First-principles data

## ordered Hf0.5Zr0.5C (P4/mmm, No. 123), neutral vacant C site (next to 4 Hf and 2 Zr), 32-site supercell
DFT-PBE results
density of states within about 0.4 eV of the Fermi level: 0.206 states/eV per atom